Re (space group P63/mmc, hexagonal), Cd diffusing by the vacancy mechanism, Re-site substitutional–vacancy pair, vacancy also on the Re site / RPBE on r²SCAN geometries (remark: the same calculation in r2SCAN missed its lab check on differences between solutes) / E_a for diffusion, equilibrium c_v 4.48 eV / extrinsic diffusion activation energy (fixed vacancy concentration) 1.35 eV
In-Ga-Zn oxide (amorphous, 1:1:2 metal atomic ratio), hydroxyl's O at interstitial H (charge +1) / r²SCAN with half a core hole (remark: such values missed their lab check; a learned potential made the glass; some sites include a lasting rearrangement of the glass) / O K-edge XAS onset energy averaged over 34 sites (at a cross section of 0.25 Mb, broadened by 1 eV, aligned to the experimental ZnO peak) 533.63 eV / onset energy E_onset of the O K absorption edge at 0.25 Mb (smallest of 34 site values, 1 eV broadening, calibrated against the measured ZnO peak) 532.51 eV / maximum O K-edge absorption onset over 34 sites (cross-section threshold 0.25 Mb, 1 eV broadening, calibrated to the measured ZnO peak) 534.55 eV / site-to-site variation in the oxygen K-edge onset (1σ, 34 sites) 0.50 eV / mean O K-edge absorption threshold energy over the 4 sites coordinated to 1 Ga and 1 Zn (defined at 0.25 Mb, 1 eV broadening, energy axis calibrated on the measured ZnO peak) 534.21 eV / mean O K-edge absorption threshold energy over the 7 sites coordinated to 2 In and 1 Zn (defined at 0.25 Mb, 1 eV broadening, energy axis calibrated on the measured ZnO peak) 533.35 eV
θ-Al2O3 (space group C2/m), F on O's site next to interstitial H, charge +1, spin 1/2, on the O site with 3 Al at a mean 1.83 Å, about C1 symmetry, nucleus: O with 3 Al at 1.73 to 1.84 Å, 2.51 Å from the atom with the most spin / HSE06 (remark: this charge is never the stable one) / oxygen-17 hyperfine interaction tensor eigenvalue closest to zero -29.9 MHz / ¹⁷O principal hyperfine coupling constant (middle by magnitude) -30.1 MHz / ¹⁷O A-tensor eigenvalue of largest magnitude -53.4 MHz / core correction A_1c to the ¹⁷O Fermi-contact hyperfine coupling 5.61 MHz
Pt thermal ALD on Pt(111) with Pt(acac)2 as precursor, O2 as first co-reactant and NH3 as second co-reactant, doses: 10 Pa for 2 s then 100 Pa for 10 s then 100 Pa for 10 s, with 5 s purges, acac: acetylacetonate / a mean-field microkinetic model on r²SCAN+rVV10//rev-vdW-DF2 (worse than guessing on published processes) (remark: this model missed its lab check; the model has no sink for the precursor's carbon, so any that stays limits growth; self-limited growth) / net growth per cycle (GPC) of Pt at 300 °C 1.9 atoms/nm² / net growth per cycle (GPC) of Pt at 400 °C 2.2 atoms/nm²
RuTi (space group Pm-3m, cubic), Y in solid solution, rich limits from the elemental reference phases or the onset of spontaneous vacancy formation, neglecting secondary compound phases / r²SCAN (remark: this method missed its lab check; this route is in doubt) / equilibrium activation energy for diffusion by the Ti vacancy mechanism, relative to its most stable site (Ru-rich limit) 4.57 eV / activation energy for Ti-vacancy-mediated diffusion at equilibrium under Ti-rich conditions, referenced to the most stable site 6.27 eV
non-crystalline Ga-Zn oxide of metal composition Ga:Zn = 1:5, Zn atom (bonded to 4 O; 2.67 Å from the defect) at interstitial H (charge +1; as a hydroxyl; nearest metals Zn at 2.6 Å, Zn at 2.6 Å, Zn at 2.7 Å, Zn at 3.1 Å and Ga at 3.4 Å) / LAK on r²SCAN geometries (remark: such values missed their lab check; a learned potential made the glass; includes a lasting rearrangement of the glass) / C_Q(⁶⁷Zn) 24.9 MHz
the reaction MoO2Cl2* → MoOCl2* + O* on Mo(110) precovered with 14.3 Al per nm², 1.12 nm² cell / harmonic transition-state theory on RPBE//rev-vdW-DF2 (remark: it may split as it lands; may be too fast, as any rise to the separated fragments isn't counted) / lg(k_fwd/s⁻¹) at 200 °C 8.3 / lg(k_fwd/s⁻¹) at 300 °C 9.2 / lg(k_fwd/s⁻¹) at 400 °C 9.8
clean Cu(100) surface, C atom (bonded to H and 2 C, and to Cu of the surface) of intact adsorbed hexafluoroacetylacetone (enol), adsorption density 0.99 nm⁻² / r²SCAN ΔSCF on r²SCAN+rVV10 geometries (remark: its lab check passed, but had no case like this) / C 1s binding energy (referenced to the Fermi level, calibrated to one measured line) 284.34 eV
ScCp2Cl adsorbed on Al/Sc-terminated Al3Sc(111) precovered with 3.4 CH3CH(CH2)CH3 per nm², A = 2.03 nm² / rev-vdW-DF2 / maximum Sc–C bond distance in the adsorbate 2.49 Å / C–C bond length in the adsorbate 1.42 Å / d(Sc–Cl) in the adsorbate 2.40 Å
PdSi (space group Pnma), free-standing 0.61 nm thick (001) film, 8 atomic layers, both faces Si-terminated and cut 0.73 Å above the next Pd layer / RPBE on rescaled r²SCAN geometries (remark: this method missed its lab check on elements' work functions) / workfunction ϕ 4.45 eV
amorphous In-Zn oxide (In:Zn = 2:1), In atom (bonded to 5 O at 2.04 to 2.30 Å), defect-free, quenched sample 3 / r²SCAN (remark: such values missed their lab check, which had only other elements; a learned potential made the glass) / ¹¹⁵In quadrupolar coupling constant C_Q -187 MHz / asymmetry parameter of the nuclear quadrupole interaction 0.72
amorphous SiO2 with 4.1 OH per nm², reaction O-H* + O-B(NMe2)2* → (O)2B(NMe2)* + HNMe2 (later ligand exchange; following O-H* + B(NMe2)3 → O-B(NMe2)2* + HNMe2; the grafted B is bonded to one O of the surface), 1.45 nm² cell / r²SCAN+rVV10 (remark: this method missed its lab check on barriers; one patch of a glass that a learned potential made) / activation energy 0.57 eV / reverse activation energy relative to the adsorbed products 0.87 eV